Task: estimate the r2SCAN+rVV10 result for a free-standing (0001) film of 10 cation layers cut from layered hexagonal (P63/mmc) GaN (indices based on a 3.3 × 3.3 × 4.7 Å unit cell, bare surfaces) (remark: not checked against measurements).
Answer: average bond distance in metal layer 1 counting inward from the surface (mean of top and bottom) 1.933 Å, average bond distance in metal layer 2 counting inward from the surface (mean of top and bottom) 1.943 Å, average bond distance in metal layer 3 counting inward from the surface (mean of top and bottom) 1.941 Å, average bond distance in metal layer 4 counting inward from the surface (mean of top and bottom) 1.940 Å and average bond distance in metal layer 5 counting inward from the surface (mean of top and bottom) 1.940 Å

Task: estimate the ωB97M-V//ωB97X-D3(BJ) result for gaseous CH2FI (name: fluoroiodomethane) (remark: not checked against measurements).
Answer: adiabatic electron affinity (anion is a weakly bound complex of fragments) 0.99 eV

Task: estimate the r2SCAN+rVV10//rev-vdW-DF2 result for the reaction NH2* + O* → NH* + OH* on Al-terminated θ-CuAl2(001) (remark: the same calculation in rev-vdW-DF2 missed its lab check; the saddle has no imaginary mode on a rigid slab).
Answer: barrier height from the separately adsorbed reactants 1.59 eV

Task: estimate the ωB97X-D3(BJ) result for gaseous GeH(OMe)⁺ (doublet, cation of: hydrido(methoxo)germanium).
Answer: E<sub>ZPE</sub> 1.306 eV, lowest harmonic frequency 53 cm^-1 and highest harmonic frequency 3208 cm^-1

Task: estimate the r2SCAN+rVV10 result for a free-standing (111) film of 5 cation layers cut from polar orthorhombic (Pca21) HfO2 (polar axis c, 1×2 cell, with 1 × (O²⁻ added on the positive face and O²⁻ taken off on the negative face) per 90 Å² cell) (remark: not checked against measurements).
Answer: polar displacement at the film centre normalised to bulk, projected on the bulk polarisation direction 103 %, magnitude of the in-plane relative cation–anion displacement in the middle of the slab 0.234 Å and relative cation–anion displacement at the centre of the film (positive for cations shifted towards the positive surface) 0.182 Å

Q: What does r2SCAN-D4//ωB97X-D3(BJ) give for the gas-phase dissociative electron attachment e⁻ + Ga(GeH3)Cl2 → Ga(GeH3)Cl + Cl⁻ (remark: not checked against measurements)?
A: The E<sub>th</sub> (thermochemical, 0 K) is 0.64 eV.

Task: estimate the DFT (PBEsol) result for Pd<sub>5</sub>HgP (#123) (DFT-r2SCAN optimised crystal structure).
Answer: Sharvin conductance per unit area through the (001) plane 0.570 ×10¹⁵ S/m², Sharvin conductance per unit area through the (100) plane 0.502 ×10¹⁵ S/m², Sharvin conductance per unit area through the (110) plane 0.541 ×10¹⁵ S/m², Sharvin conductance per unit area through the (101) plane 0.535 ×10¹⁵ S/m² and Sharvin conductance per unit area through the (111) plane 0.540 ×10¹⁵ S/m²

Q: What does r2SCAN meta-GGA give for v<sub>Ni</sub>-mediated Pt<sub>Ni</sub> diffusion in MnP-type nickel monosilicide (#62) (path: the lowest for long-range travel along one line) (remark: not checked against measurements)?
A: The activation energy for migration is 2.59 eV.

Task: estimate the r2SCAN+rVV10//rev-vdW-DF2 result for the dissociation of adsorbed CH<sub>2</sub>CH(CH)O into adsorbed CH<sub>2</sub>CH(C)O and H on Mo(111) (remark: the same calculation in rev-vdW-DF2 missed its lab check).
Answer: activation energy (E<sub>a</sub>) relative to the adsorbed reactant state 0.29 eV

Q: What does r2SCAN+rVV10 give for one Mo atom on free-standing monolayer 1H-MoS2 with Re in place of one Mo (remark: this method missed its lab check)?
A: The transition-state energy for penetration relative to the free atom is -0.16 eV, the energy change on moving one Mo atom from the bulk to the transition state for crossing the sheet is 5.83 eV and the transition-state energy for passing through the sheet, relative to an adatom on the pristine sheet is 1.02 eV.

Q: What does PBEsol (partly with r2SCAN force constants) + T-matrix and Boltzmann transport give for the Al<sub>i</sub> defect in BN (boron nitride) (#216) (1×10²⁰ cm⁻³ of defects in the +3 charge state, neglecting phonon-carrier scattering) (remark: the same calculation in r2SCAN missed its lab check on dopants that give free carriers; the defect's scattering is probably a little low)?
A: The mean phonon-defect scattering rate τ⁻¹ at 3 THz from the force-constant perturbation V<sub>K</sub> alone is 0.44 ns⁻¹, the mean phonon-defect scattering rate τ⁻¹ at 4 THz from the force-constant perturbation V<sub>K</sub> alone is 1.4 ns⁻¹, the mean phonon-defect scattering rate τ⁻¹ at 6 THz from the force-constant perturbation V<sub>K</sub> alone is 7.2 ns⁻¹, the mean phonon-defect scattering rate τ⁻¹ at 8 THz from the force-constant perturbation V<sub>K</sub> alone is 25 ns⁻¹, the mean phonon-defect scattering rate τ⁻¹ at 12 THz from the force-constant perturbation V<sub>K</sub> alone is 210 ns⁻¹ and the mean phonon-defect scattering rate τ⁻¹ at 16 THz from the force-constant perturbation V<sub>K</sub> alone is 280 ns⁻¹.

Task: estimate the B3LYP-D4/C-PCM with no outer waters result for [Ce(C<sub>6</sub>H<sub>5</sub>O<sub>2</sub>)(H<sub>2</sub>O)<sub>7</sub>]²⁺(aq) (capped square antiprismatic, doublet, ligand bound by 1 phenolic O and 1 phenolic OH, protonated at coordinated phenolic O; ligand, in any protonation state: catecholate).
Answer: O–H distance for the bond involving the most positive hydrogen atom 0.970 Å, zero-point energy 689.8 kJ mol⁻¹ and coordination number of Ce 9